We ran GGA-PBEsol on Ti diffusion along the Σ13 (510)[001] STGB in bcc Mo (remark: the same calculation in r2SCAN missed its lab check) and found that its segregation energy from the energetically most favorable site in bulk molybdenum (negative if exothermic) is -0.06 eV.